Simulation summary

crystal	space group	case	functional	bond length H-Zr (the shortest at the defect, 96-site cell, one k-point) [Å]	bond length H-Zr (the 2nd shortest at the defect, 96-site cell, one k-point) [Å]
ordered Hf0.5Zr0.5O2	Pc, no. 7	H_{i}-H_{i} associate, polar orthorhombic polymorph, Hf/Zr ordered in alternate (001) layers, net charge -2, local symmetry C1	HSE06 at r²SCAN's lattice	1.906	1.940